Compound	Space group	Functional	Energy spacing of the two uppermost valence bands [eV]
Li6MoN4	P4_2/nmc, #137	r²SCAN	0.24
Ag14Mg2Te9	P-1, #2	r2SCAN+rVV10	0.01
Rb2WS4 (rubidium tetrathiotungstate)	Pnma, #62	r2SCAN+rVV10	0.00
GaNbF6	R-3	r²SCAN	2.60
KInSnCl4	I4mm, #107	r2SCAN+rVV10	2.20
Cs2PbO2	P-1, #2	r2SCAN+rVV10	0.10
Ca2La4Ti5O18	R-3m, #166	r²SCAN	0.00
La3SbS6	Cmc2_1, #36	r2SCAN+rVV10	0.29
Ba2CaIn2As4	C2/m, #12	r2SCAN+rVV10	0.32
Ba2PaIrO6	Fm-3m, #225	r²SCAN	0.00
BeSeO3	Pbca	r²SCAN	0.00
RbKPb2F6	Amm2, #38	r²SCAN	0.96
In2S3 (diindium trisulfide)	P6_1, #169	r2SCAN+rVV10	0.00
Rb3InBr6	P21/c	r2SCAN+rVV10	0.00
C16H14NPS2	Pc, #7	r2SCAN+rVV10	0.00
Sr2CaP2	Ibam	r2SCAN+rVV10	0.11